{"compound": "CuTeSeI", "space_group": "P2_1/c, No. 14", "system": "temperature: 600, bands: hse06, carriers: holes, doping: 19", "method": "phonons at Γ and the response to a field (r²SCAN+rVV10)", "static dielectric constant εs (AMSET input)": 13.6, "effective polar phonon energy [meV]": 12}
{"compound": "BeGaNS", "space_group": "R3m, No. 160", "method": "DFT (r2SCAN)", "electronic part of the relative permittivity at the r²SCAN level": 5.62}
{"compound": "CaY5P2S4", "space_group": "C2/m, No. 12", "method": "DFT (r2SCAN)", "mean atomic volume [Å^3/atom]": 22.0}
{"compound": "(110) Mg4Si6O6N6Te surface", "space_group": "P-43m, No. 215", "method": "DFT (r2SCAN)", "surface energy per unit area [J/m²]": 1.60}
{"compound": "niobium diboride", "space_group": "I4_1/amd, No. 141", "experimental value": "NbB2 (phase not stated): band gap = 0 eV (metallic, no gap)", "method": "DFT (LDA)", "calculated bandgap [eV]": 0.00}
{"compound": "Ca8Cr3RhV4O24", "space_group": "P-1, No. 2", "method": "r²SCAN+U", "remark": "without LO-TO splitting", "ω_max(Γ) [cm-1]": 771}
{"compound": "Cu7AgP16", "space_group": "P1", "system": "temperature: 600, bands: hse06, carriers: holes, doping: 19", "method": "strained cells' stresses (r²SCAN)", "longitudinal elastic constant supplied to AMSET [GPa]": 162}
{"compound": "La3GaO6", "space_group": "Cmc2_1, No. 36", "method": "DFT (r2SCAN)", "lattice thermal conductivity along the a axis at 300 K from the Boltzmann transport equation with r2SCAN [W/mK]": 2.97, "phonon thermal conductivity along b at 300 K from r²SCAN Boltzmann transport calculations [W/mK]": 2.54, "lattice thermal conductivity along [001] at 300 K obtained by solving the BTE with r2SCAN force constants [W/mK]": 4.19, "Λ at κ_cum/κL = 0.5 (r2SCAN phonon BTE, 300 K) [nm]": 45.7, "κL (avg., isotopically pure, 300 K, r2SCAN-BTE) [W/mK]": 3.23, "four-phonon scattering rate of heat-carrying phonons normalized to their total rate at 300 K (Boltzmann equation, r2SCAN functional) [%]": 6.0}
{"compound": "MgMo2CN2", "space_group": "P6_3/mmc, No. 194", "method": "DFT (PBEsol)", "bulk modulus [GPa]": 293}
{"compound": "LiBaN", "space_group": "Pca2_1, No. 29", "system": "temperature: 300", "method": "Boltzmann equation in the hybrid HSE06", "average lattice thermal conductivity at 300 K from the Boltzmann transport equation (HSE06) [W/mK]": 2.75, "lowest directional lattice thermal conductivity at 300 K from the Boltzmann transport equation with HSE06 [W/mK]": 1.68, "HSE06 Boltzmann-transport lattice thermal conductivity anisotropy (highest/lowest direction) at 300 K": 2.85, "average phonon broadening relative to mode frequency at 300 K from the BTE with the HSE06 hybrid functional [%]": 6.10, "proportion of lattice thermal conductivity due to interband phonon tunnelling at 300 K (Boltzmann transport, HSE06) [%]": 13.00}
{"compound": "scandium aluminate", "space_group": "Pnma, No. 62", "system": "temperature: 300", "method": "Boltzmann equation in PET-MAD, on a structure that the potential relaxed and DFT didn't", "orientationally averaged κph at T = 300 K from the BTE with MLIP force constants [W/mK]": 11.85, "MLIP-BTE lattice thermal conductivity κL in the best-conducting direction at 300 K [W/mK]": 12.93, "LTC in the most thermally resistive direction at 300 K from the phonon Boltzmann equation with MLIP force constants [W/mK]": 11.21, "lattice thermal conductivity anisotropy ratio κ_max/κ_min at 300 K (BTE, machine-learned potential)": 1.15, "directionally averaged lattice thermal conductivity κL of the isotopically pure crystal at 300 K from the phonon BTE with an ML potential [W/mK]": 11.85, "mean frequency-normalised phonon linewidth at 300 K from MLIP-based Boltzmann transport [%]": 1.16}
{"compound": "NbV3O4(AsO4)4", "space_group": "P4, No. 75", "method": "r²SCAN+rVV10", "magnetization M [μB per atom]": 0.00}
{"compound": "Si2(CN2)N2", "space_group": "Cmc2_1, No. 36", "system": "element: C, hole: whole", "method": "r²SCAN, with a whole hole", "C K-edge energy at the first inflection point (full core hole) [eV]": 287.9, "position of the first C K-edge XANES peak (full core hole) [eV]": 288.2, "absorption cross-section at the first C K-edge peak with a full core hole [Mb]": 13.610, "C K-edge XAS energy at maximum intensity, E_max (FCH) [eV]": 288.2}
{"compound": "Cs5KTi2O7", "space_group": "Pc", "system": "(101) surface", "method": "DFT (r2SCAN)", "remark": "may be polar", "surface energy per unit area [J/m²]": 0.35}
{"compound": "barium zincate", "space_group": "P3_121, No. 152", "method": "r²SCAN, of the electrons alone, at long wavelengths", "double refraction": 0.012, "optical refractive index": 1.968}
{"compound": "Cs5SnAs3", "space_group": "Pnma, No. 62", "method": "r²SCAN+rVV10", "theoretical density [g cm⁻³]": 4.59, "cohesive energy [eV atom⁻¹]": 2.44}
{"compound": "(032) Zn2HfTiN4 surface", "space_group": "Pc, No. 7", "method": "DFT (r2SCAN)", "remark": "may be polar", "surface energy per unit area [J/m²]": 1.89}
{"compound": "PbSn7O16", "space_group": "P2", "method": "HSE06, with r²SCAN's spin-orbit correction", "calculated photodiode Eg [eV]": 2.67}
{"compound": "Mg2AsN3", "space_group": "Cmc2_1, No. 36", "method": "DFT (r2SCAN)", "G [GPa]": 77, "Young's modulus E [GPa]": 196}
{"compound": "NbSe2I2", "space_group": "C2/m, No. 12", "method": "r²SCAN+rVV10", "theoretical density [g cm⁻³]": 5.50, "E_compound − E_competing phases [meV atom⁻¹]": -26, "cohesive energy [eV atom⁻¹]": 3.67}
{"compound": "CuAu2O4", "space_group": "I41/a", "method": "r²SCAN+U", "G [GPa]": 53, "Young's modulus E [GPa]": 139}
{"compound": "Ba5O3Se2", "space_group": "Immm, No. 71", "method": "r²SCAN+rVV10", "G [GPa]": 23, "Young's modulus E [GPa]": 60}
{"compound": "CsSnBi", "space_group": "P-4m2, No. 115", "method": "DFT (r2SCAN)", "mean atomic volume [Å^3/atom]": 43.9}
{"compound": "(101) β-tin surface", "space_group": "I4_1/amd, No. 141", "experimental value": "Sn (I41/amd): work function = 4.4 eV (clean surface in vacuum)", "method": "DFT (r2SCAN)", "work function Φ [eV]": 4.20}
{"compound": "LiSrFeAs2", "space_group": "Cccm", "method": "DFT (r2SCAN)", "calculated bandgap [eV]": 0.00}
{"compound": "Te3O8", "space_group": "C2, No. 5", "method": "hybrid DFT (HSE06)", "calculated smallest direct gap [eV]": 2.69, "theoretical density [g cm⁻³]": 5.69, "E_compound − E_competing phases [meV atom⁻¹]": 10}
{"compound": "Tl2Pb2O3", "space_group": "I2_13, No. 199", "system": "temperature: 300", "method": "Boltzmann equation in r²SCAN", "mean relative phonon linewidth at 300 K (BTE, r2SCAN) [%]": 8.46}
{"compound": "SmHfZr4GeNbO16", "space_group": "P222_1, No. 17", "system": "temperature: 300", "method": "DFT (PBEsol)", "phonon contribution to the thermal conductivity along c at 300 K (Peierls–Boltzmann equation, GGA-PBEsol) [W/mK]": 1.34}
{"compound": "alpha-bismuth niobate", "method": "hybrid DFT (HSE06)", "ΔEf [eV atom⁻¹]": -2.14}
{"compound": "(10-4) La3YIn4Bi4Sb4 surface", "space_group": "Pm, No. 6", "method": "r²SCAN+rVV10", "surface energy per unit area [J/m²]": 0.76}
{"compound": "Sr2HfZrSe2S4", "space_group": "P2_1/m, No. 11", "method": "r²SCANh", "ΔEf [eV atom⁻¹]": -2.06}
{"compound": "W2Ir3B5", "space_group": "Imm2, No. 44", "method": "r²SCAN+rVV10", "theoretical density [g cm⁻³]": 15.69, "E_compound − E_competing phases [meV atom⁻¹]": -39, "cohesive energy [eV atom⁻¹]": 7.48, "density of states at the Fermi energy [per eV per atom]": 0.26}